{"formula": "Ta4V5WC5", "sg": "P3m1", "case": "zirconium substitutional on tantalum (site 2 of 4), dopant: Zr, 25%", "xc": "DFT (PBEsol)", "electronic DOS in a window of about ±0.4 eV centered on the Fermi energy [states/eV per atom]": 0.554}
{"formula": "Ca2RhIn3", "sg": "R-3m", "case": "neutral In-on-Rh antisite, 24-atom cell", "xc": "r²SCAN+SOC", "electronic DOS in a window of about ±0.4 eV centered on the Fermi energy [states/eV per atom]": 0.449}
{"formula": "Ca2Cu3Ga2", "sg": "C2/m", "case": "lithium substitutional on gallium, on 1 of 8 sublattice sites", "xc": "optB88-vdW", "electronic DOS in a window of about ±0.4 eV centered on the Fermi energy [states/eV per atom]": 0.476}
{"formula": "TiMo3Al12", "sg": "Cm", "case": "W substituting for Mo (site 1 of 3), 1 in 6", "xc": "HISS+SOC", "remark": "doubtful: the average over energy may be far from the value at the Fermi level itself, and can even change the other way", "electronic DOS in a window of about ±0.4 eV centered on the Fermi energy [states/eV per atom]": 0.275}
{"formula": "Hf4FeZn3", "sg": "P4/mmm", "case": "neutral iron-on-hafnium antisite defect (8-fold site), 32 atoms per supercell", "xc": "DFT (PBEsol)", "remark": "doubtful", "electronic DOS in a window of about ±0.4 eV centered on the Fermi energy [states/eV per atom]": 0.623, "total spin magnetic moment of the cell [μB]": 5.128, "largest local spin magnetic moment μ_spin [μB]": 2.694}
{"formula": "Ta2NbW3C6", "sg": "Cm", "case": "molybdenum substitutional on tungsten (site 2 of 3), on 1 of 6 sublattice sites", "xc": "rSCAN", "electronic DOS in a window of about ±0.4 eV centered on the Fermi energy [states/eV per atom]": 0.498}
{"formula": "L12 Pt3Ag", "case": "vanadium substitutional on silver, on 1 of 8 sublattice sites", "xc": "SG4", "electronic DOS in a window of about ±0.4 eV centered on the Fermi energy [states/eV per atom]": 0.901}
{"formula": "famatinite Cu3SbS4", "sg": "I-42m", "case": "lithium substitutional on antimony, on 1 of 4 sublattice sites", "xc": "hybrid DFT (HSE06)", "electronic DOS in a window of about ±0.4 eV centered on the Fermi energy [states/eV per atom]": 0.330}
{"formula": "Ir2PdZn4", "sg": "I4/mmm", "case": "neutral iridium-site vacancy, 28 atoms per supercell", "xc": "hybrid DFT (HSE06)", "electronic DOS in a window of about ±0.4 eV centered on the Fermi energy [states/eV per atom]": 0.211}
{"formula": "RhCoZnSn", "sg": "F-43m", "case": "manganese substitutional on cobalt, dopant: Mn, 12.5%", "xc": "DFT (r2SCAN)", "electronic DOS in a window of about ±0.4 eV centered on the Fermi energy [states/eV per atom]": 0.420, "spin polarization P close to the Fermi level [%]": 0.94, "largest local spin magnetic moment μ_spin [μB]": 3.541}
{"formula": "Zr2Nb2Ta4Si3Ge", "sg": "I4mm", "xc": "GAM", "electronic DOS in a window of about ±0.4 eV centered on the Fermi energy [states/eV per atom]": 0.466, "energy of mixing ΔE_mix (reference states: ZrNbTa2Ge2 and ZrNbTa2Si2, both in space group P4mm) [meV/atom]": 0.918}
{"formula": "Ta2W2S5Se3", "sg": "P3m1", "case": "neutral tantalum-on-tungsten antisite defect (site 1 of 2), 36 atoms per supercell", "xc": "DFT-LDA", "electronic DOS in a window of about ±0.4 eV centered on the Fermi energy [states/eV per atom]": 0.446}
{"formula": "TiV2Cr", "sg": "P4/mmm", "case": "neutral H interstitial, 32-atom cell", "xc": "DFT (PBEsol)", "electronic DOS in a window of about ±0.4 eV centered on the Fermi energy [states/eV per atom]": 1.357}
{"formula": "Ru4Rh5", "sg": "I4/mmm", "case": "neutral O interstitial, 27-atom cell", "xc": "DFT (r2SCAN)", "electronic DOS in a window of about ±0.4 eV centered on the Fermi energy [states/eV per atom]": 0.896}
{"formula": "Ni6ZnGa8", "sg": "R-3", "case": "neutral gallium self-interstitial, 30 atoms per supercell", "xc": "DFT (r2SCAN)", "electronic DOS in a window of about ±0.4 eV centered on the Fermi energy [states/eV per atom]": 0.268}
{"formula": "ErAu2Sn", "sg": "I4/mmm", "xc": "HSE12s", "electronic DOS in a window of about ±0.4 eV centered on the Fermi energy [states/eV per atom]": 0.288, "spin polarization P close to the Fermi level [%]": 1.82, "largest local spin magnetic moment μ_spin [μB]": 3.042}